DFT results

crystal; symmetry; system; method; remark; result
Ga2IBr; C2/m; (001) plane strained biaxially by -0.8%; r²SCAN+D3(BJ); -; "E(ε) − E(0) 0.837 meV atom⁻¹; ⟨σ_∥⟩ (tension positive) -0.424 GPa"
Mg2SnCdSe4; C2/m; (010) plane strained biaxially by +0.75%; DFT-PBEsol; -; "E(ε) − E(0) 0.816 meV atom⁻¹; ⟨σ_∥⟩ (tension positive) 0.832 GPa"
La4PdO7; C2/m; -1% [001] uniaxial strain; DFT-r2SCAN; -; "E(ε) − E(0) 0.664 meV atom⁻¹; uniaxial stress σ (positive in tension) -1.204 GPa"
Sb4Se3; R-3m; (0001) plane strained biaxially by -3%; r²SCAN+D3(BJ); -; "E(ε) − E(0) 12.75 meV atom⁻¹; ⟨σ_∥⟩ (tension positive) -2.412 GPa"
wurtzite AlN; -; strained +1.5% in shear between [1-100] and [11-20]; MEAM (force field); -; "E(ε) − E(0) 0.458 meV atom⁻¹; tangential stress 0.939 GPa"
BaSeP2O8; C2/m; (001) plane strained biaxially by -1.5%; BEEF-vdW; -; "E(ε) − E(0) 3.225 meV atom⁻¹; ⟨σ_∥⟩ (tension positive) -2.123 GPa"
Heusler FeCo2Ge; -; +2% biaxial strain parallel to (001), zero out-of-plane strain; CHGNet 0.3.0 (machine-learned potential); -; "E(ε) − E(0) 10.84 meV atom⁻¹; ⟨σ_∥⟩ (tension positive) 6.635 GPa"
Cd2Hg2S3Se; Pm; -2.25% biaxial strain parallel to (010), zero out-of-plane strain; Stillinger-Weber (force field); -; "E(ε) − E(0) 12.13 meV atom⁻¹; ⟨σ_∥⟩ (tension positive) -3.499 GPa"
Pb4STe3; P4/mmm; +2% uniaxial strain along [001]; DFT-r2SCAN; -; "E(ε) − E(0) 4.350 meV atom⁻¹; uniaxial stress σ (positive in tension) 2.040 GPa"
C6H8N10O10; P-1; (010) plane strained biaxially by +0.8%; rVV10; -; "E(ε) − E(0) 0.149 meV atom⁻¹; ⟨σ_∥⟩ (tension positive) 0.337 GPa"
Ca2CdPBi; Cmc2_1; -0.75% [100] uniaxial strain; DFT-PBEsol; -; "E(ε) − E(0) 0.424 meV atom⁻¹; uniaxial stress σ (positive in tension) -0.621 GPa"
Ca2NiAu3Ga4; P-4m2; (100) plane strained biaxially by +2.4%; MACE-MPA-0 (machine-learned potential); -; "E(ε) − E(0) 5.216 meV atom⁻¹; ⟨σ_∥⟩ (tension positive) 1.613 GPa"
C2H6Cl5TaTe; Cmc2_1; strained +3.6% in shear between [010] and [001]; r²SCAN+D3(BJ); -; "E(ε) − E(0) 0.415 meV atom⁻¹; tangential stress 0.212 GPa"
3R-LaCuO2; -; (10-10) plane strained biaxially by -0.8%; PET-OMat-S (machine-learned potential); -; "E(ε) − E(0) 1.438 meV atom⁻¹; ⟨σ_∥⟩ (tension positive) -1.591 GPa"
Mo4Cu3; Fmmm; +1.2% [001] uniaxial strain; PET-OMAD-S (machine-learned potential); -; "E(ε) − E(0) 1.154 meV atom⁻¹; uniaxial stress σ (positive in tension) 2.227 GPa"
TiTa2Ge6; C222; +1.6% [001] uniaxial strain; BEEF-vdW; doubtful; E(ε) − E(0) 3.836 meV atom⁻¹